Calculated properties

AlN (wurtzite), B content 4.17% and Gd content 4.17% of cation sites, zero stress, one Al₄₄B₂Gd₂N₄₈ special quasirandom structure (SQS) by HSE (remark: the same calculation in r2SCAN+rVV10 missed its lab check) -> square of the thickness-mode electromechanical coupling factor kt 6.9 %
AlN (wurtzite), Zn content 8.33% and Ta content 4.17% of cation sites, zero stress, one Al₄₂Zn₄Ta₂N₄₈ special quasirandom structure (SQS) by r²SCAN (remark: the same calculation in r2SCAN+rVV10 missed its lab check) -> square of the thickness-mode electromechanical coupling factor kt 7.0 %
wurtzite Al0.83Sc0.17N with In on 16.7% of the cation sites, stress-free, one quasi-random Al32Sc8In8N48 cell by DFT-LDA (remark: the same calculation in r2SCAN+rVV10 missed its lab check) -> square of the thickness-mode electromechanical coupling factor kt 10.5 %
wurtzite Al₀.₇₅Sc₀.₂₅N co-doped with Hf on 4.17% of cation sites and C on 4.17% of anion sites, zero stress, one Al₃₄Sc₁₂Hf₂C₂N₄₆ special quasirandom structure (SQS) by r2SCAN+rVV10 (remark: this method missed its lab check) -> square of the thickness-mode electromechanical coupling factor kt 18.9 %
wurtzite-type AlN with indium substituted on 8.33% of the cation sites, (0001) film, εxx = εyy = -1%, single SQS cell (Al₄₄In₄N₄₈) by DFT-LDA (remark: the same calculation in r2SCAN+rVV10 missed its lab check) -> square of the thickness-mode electromechanical coupling factor kt 5.4 %
wurtzite-type GaN with scandium substituted on 41.7% of the cation sites, (0001) film, εxx = εyy = +3%, single SQS cell (Ga₂₈Sc₂₀N₄₈) by r2SCAN+rVV10 (remark: not checked against measurements) -> square of the thickness-mode electromechanical coupling factor kt 34.2 %
wurtzite-type AlN with lutetium substituted on 16.7% of the cation sites, (0001) film, εxx = εyy = -1%, single SQS cell (Al₄₀Lu₈N₄₈) by r²SCAN (remark: the same calculation in r2SCAN+rVV10 missed its lab check) -> square of the thickness-mode electromechanical coupling factor kt 7.7 %
charge-compensated wurtzite GaN with 4.17% of the cation sites and 4.17% of the N sites vacant, σ = 0, Ga₄₆N₄₆ supercell by HSE (remark: not checked against measurements) -> square of the thickness-mode electromechanical coupling factor kt 0.9 %
AlN (wurtzite), Ga content 16.7% and Gd content 16.7% of cation sites, zero stress, one Al₃₂Ga₈Gd₈N₄₈ special quasirandom structure (SQS) by HSE (remark: the same calculation in r2SCAN+rVV10 missed its lab check) -> square of the thickness-mode electromechanical coupling factor kt 6.9 %
wurtzite-type AlN with scandium substituted on 25% of the cation sites, (0001) film, εxx = εyy = -1%, single SQS cell (Al₃₆Sc₁₂N₄₈) by r2SCAN+rVV10 (remark: this method missed its lab check) -> square of the thickness-mode electromechanical coupling factor kt 12.0 %
w-Al₀.₈₃Sc₀.₁₇N with 12.5% O on the anion sublattice and 4.17% compensating vacancies on the cation sublattice, zero stress, one Al₃₈Sc₈N₄₂O₆ special quasirandom structure (SQS) by GGA-PBEsol (remark: the same calculation in r2SCAN+rVV10 missed its lab check) -> square of the thickness-mode electromechanical coupling factor kt 17.3 %
AlN (wurtzite), Mg content 8.33% and Zr content 8.33% of cation sites, (0001) film, εxx = εyy = +1%, single SQS cell (Al₄₀Mg₄Zr₄N₄₈) by DFT-LDA (remark: the same calculation in r2SCAN+rVV10 missed its lab check) -> square of the thickness-mode electromechanical coupling factor kt 16.9 %
wurtzite-type AlN with lanthanum substituted on 16.7% of the cation sites, (0001) film, εxx = εyy = -3%, single SQS cell (Al₄₀La₈N₄₈) by DFT-LDA (remark: the same calculation in r2SCAN+rVV10 missed its lab check) -> square of the thickness-mode electromechanical coupling factor kt 2.2 %
wurtzite-type Al₀.₆₇Sc₀.₃₃N with yttrium substituted on 8.33% of the cation sites, (0001) film, εxx = εyy = -2%, single SQS cell (Al₂₈Sc₁₆Y₄N₄₈) by DFT-LDA (remark: the same calculation in r2SCAN+rVV10 missed its lab check) -> square of the thickness-mode electromechanical coupling factor kt 16.2 %
AlN (wurtzite), Zn content 16.7% and Hf content 16.7% of cation sites, (0001) film, εxx = εyy = -3%, single SQS cell (Al₃₂Zn₈Hf₈N₄₈) by GGA-PBEsol (remark: the same calculation in r2SCAN+rVV10 missed its lab check) -> square of the thickness-mode electromechanical coupling factor kt 5.8 %
wurtzite Al₀.₆₇Sc₀.₃₃N co-doped with Ti on 8.33% of cation sites and C on 8.33% of anion sites, zero stress, one Al₂₈Sc₁₆Ti₄C₄N₄₄ special quasirandom structure (SQS) by r2SCAN+rVV10 (remark: this method missed its lab check) -> square of the thickness-mode electromechanical coupling factor kt 24.8 %
wurtzite-type GaN with gadolinium substituted on 8.33% of the cation sites, (0001) film, εxx = εyy = +2%, single SQS cell (Ga₄₄Gd₄N₄₈) by DFT-LDA (remark: not checked against measurements) -> square of the thickness-mode electromechanical coupling factor kt 5.6 %
wurtzite-type GaN with lutetium substituted on 50% of the cation sites, zero stress, one Ga₂₄Lu₂₄N₄₈ special quasirandom structure (SQS) by HSE (remark: not checked against measurements) -> square of the thickness-mode electromechanical coupling factor kt 20.8 %
AlN (wurtzite), Sr content 4.17% and Sn content 4.17% of cation sites, zero stress, one Al₄₄Sr₂Sn₂N₄₈ special quasirandom structure (SQS) by HSE (remark: the same calculation in r2SCAN+rVV10 missed its lab check) -> square of the thickness-mode electromechanical coupling factor kt 7.1 %
wurtzite-type Zn₀.₆₇Mg₀.₃₃O with strontium substituted on 4.17% of the cation sites, zero stress, one Zn₃₀Mg₁₆Sr₂O₄₈ special quasirandom structure (SQS) by GGA-PBEsol (remark: not checked against measurements) -> square of the thickness-mode electromechanical coupling factor kt 13.0 %
GaN (wurtzite), Ca content 25% and Sn content 25% of cation sites, zero stress, one Ga₂₄Ca₁₂Sn₁₂N₄₈ special quasirandom structure (SQS) by HSE (remark: not checked against measurements) -> square of the thickness-mode electromechanical coupling factor kt 5.7 %
GaN (wurtzite), Mg content 33.3% and Ta content 16.7% of cation sites, zero stress, one Ga₂₄Mg₁₆Ta₈N₄₈ special quasirandom structure (SQS) by DFT-LDA (remark: not checked against measurements) -> square of the thickness-mode electromechanical coupling factor kt 15.0 %
wurtzite-type GaN with indium substituted on 16.7% of the cation sites, (0001) film, εxx = εyy = -1%, single SQS cell (Ga₄₀In₈N₄₈) by r²SCAN (remark: not checked against measurements) -> square of the thickness-mode electromechanical coupling factor kt 1.3 %
wurtzite GaN with Mg on 6.25% of the cation sites and W on 2.08% of the cation sites, stress-free, one quasi-random Ga44Mg3WN48 cell by GGA-PBEsol (remark: not checked against measurements) -> square of the thickness-mode electromechanical coupling factor kt 1.8 %
wurtzite GaN doped with Ge (6.25% of cation sites), charge-compensated by cation vacancies (2.08% of cation sites), zero stress, one Ga₄₄Ge₃N₄₈ special quasirandom structure (SQS) by GGA-PBEsol (remark: not checked against measurements) -> square of the thickness-mode electromechanical coupling factor kt 1.6 %
wurtzite AlN with In on 16.7% of the cation sites, (0001) film at +2% biaxial strain, one quasi-random Al40In8N48 cell by r²SCAN (remark: the same calculation in r2SCAN+rVV10 missed its lab check) -> square of the thickness-mode electromechanical coupling factor kt 9.2 %
ZnO (wurtzite), Li content 4.17% and Y content 4.17% of cation sites, zero stress, one Zn₄₄Li₂Y₂O₄₈ special quasirandom structure (SQS) by r2SCAN+rVV10 (remark: not checked against measurements) -> square of the thickness-mode electromechanical coupling factor kt 13.1 %
wurtzite-type AlN with lutetium substituted on 33.3% of the cation sites, (0001) film, εxx = εyy = 0%, single SQS cell (Al₃₂Lu₁₆N₄₈) by GGA-PBEsol (remark: the same calculation in r2SCAN+rVV10 missed its lab check) -> square of the thickness-mode electromechanical coupling factor kt 17.6 %
wurtzite GaN with Ca on 8.33% of the cation sites and Zr on 8.33% of the cation sites, (0001) film at +2% biaxial strain, one quasi-random Ga40Ca4Zr4N48 cell by r2SCAN+rVV10 (remark: not checked against measurements) -> square of the thickness-mode electromechanical coupling factor kt 7.0 %
wurtzite GaN doped with Hf (12.5% of cation sites), charge-compensated by cation vacancies (4.17% of cation sites), zero stress, one Ga₄₀Hf₆N₄₈ special quasirandom structure (SQS) by GGA-PBEsol (remark: not checked against measurements) -> square of the thickness-mode electromechanical coupling factor kt 4.1 %
Sc-doped wurtzite AlN (41.7% of cations replaced), dopants in full columns along [0001], σ = 0, Al₂₈Sc₂₀N₄₈ supercell by r2SCAN+rVV10 (remark: this method missed its lab check) -> square of the thickness-mode electromechanical coupling factor kt 27.6 %
wurtzite-type ZnO with calcium substituted on 8.33% of the cation sites, (0001) film, εxx = εyy = +3%, single SQS cell (Zn₄₄Ca₄O₄₈) by r2SCAN+rVV10 (remark: not checked against measurements) -> square of the thickness-mode electromechanical coupling factor kt 23.0 %